Simulation summary

Compound & Symmetry & System & Functional & Remark & ω$_{max}$(Γ) [cm^-1] \\
\hline
rhombohedral MgMnO$_2$ & #166 & - & MACE-MPA-0 (machine-learned potential) & not the ground state; without LO-TO splitting & 480 \\
rock-salt HfN & Fm-3m & +2.4% biaxial strain in the (001) plane & PBEsol & without LO-TO splitting & 531 \\